Computed values

## non-crystalline SiO2 carrying 4.1 OH per nm² of surface, C atom (in a molecule with no bond to the surface; bonded to 3 H and C; one of 6 alike) of intact adsorbed SiH2(NHtBu)2, adsorption density 0.69 nm⁻²
PBEsol ΔSCF on r²SCAN+rVV10 geometries results
remark: not checked against measurements; one small patch, and a learned potential made the glass; the surface is metastable, as it has a lower form
core-level C 1s binding-energy shift (relative to C bonded to 3 H and C in gaseous SiH2(NHtBu)2): -0.30 eV

## hydroxylated monoclinic ZrO2(-111) surface (4.5 bridging OH/nm²), C atom (in C4H11N2Zr; bonded to 2 H, N and Zr, and to Zr of the surface) of the adsorbed product of the step O-Zr(NMe2)3* → O-Zr(NMe2)(NMeCH2)* + HNMe2 (earlier: Zr(NMe2)4 binds at O-H and loses NMe2 as HNMe2), adsorption density 0.75 nm⁻²
HSE06 ΔSCF on r²SCAN+rVV10 geometries results
remark: not checked against measurements; the product may have lower forms
core-level C 1s binding-energy shift (relative to C bonded to 3 H and N in gaseous Zr(NMe2)4, a mean over 8 such atoms): -2.32 eV

## hydroxylated α-Al2O3(0001) surface with 15.3 bridging OH groups per nm², C atom (bonded to H, O and 2 C; one of 3 alike) of intact adsorbed Al(OiPr)3, adsorption density 0.73 nm⁻²
r²SCAN ΔSCF on r²SCAN+rVV10 geometries results
remark: not checked against measurements
core-level C 1s binding-energy shift (relative to C bonded to H, O and 2 C in gaseous Al(OiPr)3): -1.06 eV
initial-state part of the C 1s shift (relative to C bonded to H, O and 2 C in gaseous Al(OiPr)3): -0.27 eV
final-state (screening) part of the C 1s shift (relative to C bonded to H, O and 2 C in gaseous Al(OiPr)3): -0.79 eV

## hydroxylated monoclinic HfO2(001) surface (7.6 bridging OH/nm²), C atom (in C12H29N3Ta; bonded to 3 H and C; one of 7 alike) of the adsorbed product of the step O-H* + Ta(NtBu)(NEt2)3 → O-Ta(NtBu)(NEt2)2* + HNEt2, adsorption density 0.95 nm⁻²
PBEsol ΔSCF on r²SCAN+rVV10 geometries results
remark: not checked against measurements; the product may have lower forms
core-level C 1s binding-energy shift (relative to C bonded to 3 H and C in gaseous Ta(NtBu)(NEt2)3, C-C 1.53 Å): -0.21 eV

## bare (0001)-oriented ruthenium surface, C atom (bonded to H and 2 C, and to Ru of the surface; one of 5 alike) of intact adsorbed benzaldehyde, adsorption density 0.99 nm⁻²
RPBE ΔSCF on r²SCAN+rVV10 geometries results
remark: not checked against measurements
core-level C 1s binding-energy shift (relative to C bonded to H and 2 C in gaseous benzaldehyde, a mean over 5 such atoms, after adding the adsorbate-free surface's work function): -1.44 eV

## bare (0001)-oriented cobalt surface, C atom (bonded to 3 H and C; one of 3 alike) of intact adsorbed GaEt3, adsorption density 1.19 nm⁻²
r²SCAN ΔSCF on r²SCAN+rVV10 geometries results
remark: not checked against measurements; at best metastable, as a reacted form is lower
core-level C 1s binding-energy shift (relative to C bonded to 3 H and C in gaseous GaEt3, after adding the adsorbate-free surface's work function): -1.12 eV
initial-state part of the C 1s shift (relative to C bonded to 3 H and C in gaseous GaEt3, after adding the adsorbate-free surface's work function): 1.00 eV
final-state (screening) part of the C 1s shift (relative to C bonded to 3 H and C in gaseous GaEt3, after adding the adsorbate-free surface's work function): -2.12 eV

## bare (110)-oriented molybdenum surface, C atom (bonded to 2 H, N and C, and to Mo of the surface) of intact adsorbed Hf(NEt2)4, adsorption density 0.65 nm⁻²
r²SCAN ΔSCF on r²SCAN+rVV10 geometries results
remark: not checked against measurements
core-level C 1s binding-energy shift (relative to C bonded to 2 H, N and C in gaseous Hf(NEt2)4, a mean over 8 such atoms, after adding the adsorbate-free surface's work function): -0.51 eV
initial-state part of the C 1s shift (relative to C bonded to 2 H, N and C in gaseous Hf(NEt2)4, a mean over 8 such atoms, after adding the adsorbate-free surface's work function): 2.04 eV
final-state (screening) part of the C 1s shift (relative to C bonded to 2 H, N and C in gaseous Hf(NEt2)4, a mean over 8 such atoms, after adding the adsorbate-free surface's work function): -2.55 eV

## hydroxylated hexagonal La2O3(0001) with a surface OH concentration of 10.0 × 10¹⁴ cm⁻², C atom (bonded to H and 2 O, and to O of the surface) of intact adsorbed HCOOH, adsorption density 0.83 nm⁻²
HSE06 ΔSCF on r²SCAN+rVV10 geometries results
remark: not checked against measurements; one of several forms of this termination; the surface is metastable, as it has a lower form; at best metastable, as a reacted form is lower; a bond of the surface opens; a little less sure, as it converged slowly
core-level C 1s binding-energy shift (relative to C bonded to H and 2 O in gaseous HCOOH): -3.03 eV